crystal; system; functional; remark; result
dissociation of adsorbed cyclo[C(CC)CHCHCCHCH] into cyclo[C(CC)CCHCCHCH]* and H* on Ru(10-11); -; optB88-vdW//rev-vdW-DF2; not checked against measurements; reaction energy for separately adsorbed reactants and products 0.17 eV
H-covered Si(001)-2×1, with its top two layers of Ge; "reaction H* + H* → H2(g) (recombinative desorption; both atoms leave one Ge atom) with both atoms from the first of two neighbouring top atoms that aren't dimerised (GeH-H and GeH-H), 2.36 nm² cell"; r²SCAN+rVV10; not checked against measurements; "reaction energy including product desorption 0.85 eV; E_rxn, adsorbed final state, no desorption 1.07 eV"
CH₂C_ad → CHC_ad + H_ad on δ-Ni₂Si (100) (Ni-terminated, axes b < a < c); -; optB88-vdW//rev-vdW-DF2; not checked against measurements; reaction energy for separately adsorbed reactants and products 0.60 eV
SiO₂ glass; reaction Si-O + NH3 → Si-NH2 + H-O of one molecule with one Si-O bond, at one 1.65 Å bond picked for a low transition state and for a low product, with the attacked Si bonded to 4 O, and the leaving O to 2 Si at an angle of 157° to the bond; rev-vdW-DF2 on r²SCAN+rVV10 geometries; "the same calculation in r2SCAN+rVV10 missed its lab check on reaction energies; a learned potential made the glass"; ΔrE relative to the infinitely separated molecule and glass, negative if exoergic -0.10 eV